compound & theory & remark & shortest Co–N interatomic distance at charge -1 [Å] & Bader charge on Co (q = -1) [e] \\
\hline
Co_B defect in a freestanding h-BN monolayer & DFT-HSE06 & such sites, shapes and spins missed their lab check & 1.86 & 1.14 \\